Task: estimate the r²SCAN result for the N-H pair ($\mathrm{N_{O}}$–$\mathrm{H_{i}}$) in B1 magnesium oxide (charge-state-specific ground-state geometry) (remark: the supercell may bias an open shell's anisotropy; not checked against measurements).
Answer: lowest (most negative or least positive) strain derivative of the formation energy among defect orientations, (001) biaxial tension, charge state +1, Fermi level at the valence band maximum -100 meV/%, max. slope of formation energy vs. (001) biaxial tensile strain across orientational variants of the defect, q = +1, E$_F$ = VBM -89 meV/%, strain derivative of the defect formation energy for uniaxial stress along [110] (tensile strain positive), charge state +1, E$_F$ at the VBM, minimum over defect orientations -65 meV/% and max. dE_f/dε over orientations (uniaxial stress ∥ [110], tensile ε > 0, q = +1, E$_F$ = E$_{VBM}$) -21 meV/%

Task: estimate the HSE result for a Ni dopant on an Y site in cubic yttria (Ia$\bar{3}$) (charge-state-specific ground-state geometry) (remark: the supercell may bias an open shell's anisotropy; not checked against measurements).
Answer: formation energy shift per percent of tensile biaxial (001) strain, q = -1, at E$_F$ = E$_V$ 64 meV/%, strain derivative of the defect formation energy for uniaxial stress along [110] (tensile strain positive), charge state -1, E$_F$ at the VBM, minimum over defect orientations 9 meV/% and max. dE_f/dε over orientations (uniaxial stress ∥ [110], tensile ε > 0, q = -1, E$_F$ = E$_{VBM}$) 43 meV/%

Q: What does r²SCAN give for the Mg-N pair ($\mathrm{Mg_{Hf}}$–$\mathrm{N_{O}}$) in monoclinic hafnia (P2$_1$/c) (charge-state-specific ground-state geometry) (remark: the supercell may bias an open shell's anisotropy; not checked against measurements)?
A: The formation energy shift per percent of tensile biaxial (001) strain, q = +2, at E$_F$ = E$_V$ is -110 meV/% and the strain coefficient of the formation energy for uniaxial stress along [100], tension positive, charge state q = +2, E$_F$ = VBM is -15 meV/%.

Q: What does HSE give for the Mg-O pair ($\mathrm{Mg_{Si}}$–$\mathrm{O_{i}}$) in β-silicon nitride (charge-state-specific ground-state geometry) (remark: the supercell may bias an open shell's anisotropy; not checked against measurements)?
A: The formation energy shift per percent of tensile biaxial (001) strain, q = -1, at E$_F$ = E$_V$ is -255 meV/%, the strain derivative of the defect formation energy for uniaxial stress along [100] (tensile strain positive), charge state -1, E$_F$ at the VBM, minimum over defect orientations is -102 meV/% and the max. dE_f/dε over orientations (uniaxial stress ∥ [100], tensile ε > 0, q = -1, E$_F$ = E$_{VBM}$) is -58 meV/%.

Q: What does HSE give for a Co dopant on a La site in hexagonal lanthana (charge-state-specific ground-state geometry) (remark: the supercell may bias an open shell's anisotropy; not checked against measurements)?
A: The formation energy shift per percent of tensile biaxial (001) strain, q = -1, at E$_F$ = E$_V$ is 98 meV/%, the strain derivative of the defect formation energy for uniaxial stress along [100] (tensile strain positive), charge state -1, E$_F$ at the VBM, minimum over defect orientations is 14 meV/% and the max. dE_f/dε over orientations (uniaxial stress ∥ [100], tensile ε > 0, q = -1, E$_F$ = E$_{VBM}$) is 18 meV/%.

Q: What does HSE give for a W dopant on an Al site in alpha-aluminum oxide (charge-state-specific ground-state geometry) (remark: the supercell may bias an open shell's anisotropy; not checked against measurements)?
A: The formation energy shift per percent of tensile biaxial (001) strain, q = +2, at E$_F$ = E$_V$ is -64 meV/%, the strain derivative of the defect formation energy for uniaxial stress along [100] (tensile strain positive), charge state +2, E$_F$ at the VBM, minimum over defect orientations is -42 meV/% and the max. dE_f/dε over orientations (uniaxial stress ∥ [100], tensile ε > 0, q = +2, E$_F$ = E$_{VBM}$) is 4 meV/%.

Q: What does HSE give for a Cu dopant on a Ga site in β-gallium(III) oxide (C2/m) (charge-state-specific ground-state geometry) (remark: the supercell may bias an open shell's anisotropy; not checked against measurements)?
A: The formation energy shift per percent of tensile biaxial (001) strain, q = -1, at E$_F$ = E$_V$ is -54 meV/% and the strain coefficient of the formation energy for uniaxial stress along [100], tension positive, charge state q = -1, E$_F$ = VBM is 12 meV/%.

Q: What does r²SCAN give for a Tc dopant on a Si site in low quartz (silica) (charge-state-specific ground-state geometry) (remark: the supercell may bias an open shell's anisotropy; not checked against measurements)?
A: The formation energy shift per percent of tensile biaxial (001) strain, q = +1, at E$_F$ = E$_V$ is -5 meV/%, the strain derivative of the defect formation energy for uniaxial stress along [100] (tensile strain positive), charge state +1, E$_F$ at the VBM, minimum over defect orientations is -10 meV/% and the max. dE_f/dε over orientations (uniaxial stress ∥ [100], tensile ε > 0, q = +1, E$_F$ = E$_{VBM}$) is 13 meV/%.

Q: What does HSE give for a Mn dopant on a Ge site in rutile germania (charge-state-specific ground-state geometry) (remark: the supercell may bias an open shell's anisotropy; not checked against measurements)?
A: The formation energy shift per percent of tensile biaxial (001) strain, q = -1, at E$_F$ = E$_V$ is -149 meV/% and the strain coefficient of the formation energy for uniaxial stress along [100], tension positive, charge state q = -1, E$_F$ = VBM is -41 meV/%.

Q: What does HSE give for the W-vacancy pair ($\mathrm{W_{Hf}}$–$\mathrm{V_{Zr}}$) in ordered Hf$_{0.5}$Zr$_{0.5}$O$_2$ (Pc) (ordered alloy, lowest-energy configuration for each charge state) (remark: the supercell may bias an open shell's anisotropy; not checked against measurements)?
A: The formation energy shift per percent of tensile biaxial (001) strain, q = -3, at E$_F$ = E$_V$ is -55 meV/% and the strain coefficient of the formation energy for uniaxial stress along [100], tension positive, charge state q = -3, E$_F$ = VBM is 32 meV/%.

Task: estimate the HSE result for a W dopant on a Zr site in m-zirconium dioxide (charge-state-specific ground-state geometry) (remark: the supercell may bias an open shell's anisotropy; not checked against measurements).
Answer: formation energy shift per percent of tensile biaxial (001) strain, q = +1, at E$_F$ = E$_V$ 133 meV/% and strain coefficient of the formation energy for uniaxial stress along [100], tension positive, charge state q = +1, E$_F$ = VBM 64 meV/%

Q: What does r²SCAN give for the B-vacancy pair ($\mathrm{B_{Si}}$–$\mathrm{V_{O}}$) in zircon-type hafnium silicate (charge-state-specific ground-state geometry) (remark: the supercell may bias an open shell's anisotropy; not checked against measurements)?
A: The strain derivative of the formation energy in charge state 0 under tensile biaxial strain in the (001) plane is 65 meV/%, the dE_f/dε for uniaxial stress ∥ [100] (ε > 0 in tension, q = 0, min. over orientations) is 18 meV/% and the rate of change of the formation energy with uniaxial-stress tensile strain along [100], q = 0, highest value over orientations is 44 meV/%.

Task: estimate the r²SCAN result for the N-Sn pair ($\mathrm{N_{O}}$–$\mathrm{Sn_{Ga}}$) in IGZO (InGaZnO$_4$) (P2/m) (ordered cations, ground-state configuration in each charge state) (remark: the supercell may bias an open shell's anisotropy; not checked against measurements).
Answer: formation energy shift per percent of tensile biaxial (001) strain, q = +1, at E$_F$ = E$_V$ 0 meV/% and strain coefficient of the formation energy for uniaxial stress along [100], tension positive, charge state q = +1, E$_F$ = VBM -6 meV/%

Task: estimate the HSE result for a Ru dopant on an In site in cubic indium(III) oxide (charge-state-specific ground-state geometry) (remark: the supercell may bias an open shell's anisotropy; not checked against measurements).
Answer: formation energy shift per percent of tensile biaxial (001) strain, q = +2, at E$_F$ = E$_V$ 48 meV/%, strain derivative of the defect formation energy for uniaxial stress along [110] (tensile strain positive), charge state +2, E$_F$ at the VBM, minimum over defect orientations -4 meV/% and max. dE_f/dε over orientations (uniaxial stress ∥ [110], tensile ε > 0, q = +2, E$_F$ = E$_{VBM}$) 37 meV/%

Q: What does r²SCAN give for a Mn dopant on a Sn site in rutile tin dioxide (P4$_2$/mnm) (charge-state-specific ground-state geometry) (remark: the supercell may bias an open shell's anisotropy; not checked against measurements)?
A: The formation energy shift per percent of tensile biaxial (001) strain, q = -1, at E$_F$ = E$_V$ is 6 meV/% and the strain coefficient of the formation energy for uniaxial stress along [100], tension positive, charge state q = -1, E$_F$ = VBM is 1 meV/%.